{"compound": "NaUO4", "space_group": "R-3m", "system": "+1.2% (0001) biaxial strain", "method": "r2SCAN+SOC", "average DOS within approximately ±0.2 eV of the Fermi level [states/eV per atom]": 0.252, "elastic strain energy [meV per atom]": 3.690, "direction-averaged in-plane stress σip (positive for tension) [GPa]": 3.591}
{"compound": "GdSH", "space_group": "P-6m2", "method": "DD-r2SCANH", "net spin moment [μB/atom]": 2.33}
{"compound": "carbon tetrabromide phase II", "system": "P = 6 GPa", "method": "DFT (LDA)", "hole effective mass mh* harmonically averaged over directions [m₀]": 2.984}
{"compound": "Mg2CrN3", "space_group": "C2/c", "method": "DFT-r2SCAN", "bulk modulus K [GPa]": 159}
{"compound": "K2PbI4", "space_group": "Imma", "method": "DD-RSH-CAM", "calculated smallest direct gap [eV]": 2.325}
{"compound": "Sr2RuZnO6", "space_group": "I4/m", "method": "DFT-HSE06", "lowest zone-centre optic mode frequency (negative when imaginary) [1/cm]": 74.12}
{"compound": "Ti2NbSiGe5", "space_group": "C2", "system": "P = 4 GPa", "method": "MS-PBEl", "average DOS within approximately ±0.2 eV of the Fermi level [states/eV per atom]": 0.314}
{"compound": "C28H26Pb2", "space_group": "P-1", "method": "TASK", "electron band mass [m₀]": 2.57}